DFT results

r2SCAN meta-GGA run on Nd2O4 (C2/m) finished: highest infrared-active longitudinal optical mode frequency = 559 cm-1
r2SCAN and PBEsol run on Gd2O2Te (I4/mmm) finished: highest infrared-active longitudinal optical mode frequency = 527 cm-1
r2SCAN meta-GGA run on La2(SeO3)3 (Pnma) finished: highest infrared-active longitudinal optical mode frequency = 862 cm-1
r2SCAN and r2SCAN+rVV10 run on F10Se2Sr (C2/c) finished: highest infrared-active longitudinal optical mode frequency = 670 cm-1
r2SCAN and HSE06 run on KPuO2(CO3) (P63/mmc) finished: highest infrared-active longitudinal optical mode frequency = 1543 cm-1
r2SCAN and r2SCAN+rVV10 run on Ba3S7Zr2 (I4/mmm) finished: highest infrared-active longitudinal optical mode frequency = 433 cm-1
r2SCAN and r2SCAN+rVV10 run on Cs2MoS4 (Pnma) finished: highest infrared-active longitudinal optical mode frequency = 509 cm-1
r2SCAN meta-GGA run on HfIn2O8Te (Cmmm) finished: highest infrared-active longitudinal optical mode frequency = 782 cm-1
r2SCAN+U and HSE06 run on Al4O7V (Cmcm) finished: highest infrared-active longitudinal optical mode frequency = 970 cm-1
r2SCAN meta-GGA run on B2O5Sr2 (P-1) finished: highest infrared-active longitudinal optical mode frequency = 1479 cm-1
r2SCAN meta-GGA run on C2F3LiN4Pr2 (C2/c) finished: highest infrared-active longitudinal optical mode frequency = 2197 cm-1
r2SCAN+U and HSE06 run on LaCrO4 (I41/amd) finished: highest infrared-active longitudinal optical mode frequency = 954 cm-1
r2SCAN and r2SCAN+rVV10 run on P2S6Sn2 (R-3) finished: highest infrared-active longitudinal optical mode frequency = 588 cm-1
r2SCAN and HSE06 run on Cl3Gd (P63/m) finished: highest infrared-active longitudinal optical mode frequency = 253 cm-1
r2SCAN and r2SCAN+rVV10 run on ordered ZnTe0.5Se0.5 (P3m1) finished: highest infrared-active longitudinal optical mode frequency = 239 cm-1
r2SCAN meta-GGA run on CaGeO5Si (C2/c) finished: highest infrared-active longitudinal optical mode frequency = 1022 cm-1